crystal, theory, remark, reaction enthalpy at 298 K [kJ mol⁻¹]
gas-phase reaction TiCp2Me2 + H2 → TiCp2HMe + CH4, ωB97M(2)//PBE0-D3(BJ), not checked against measurements, -46.4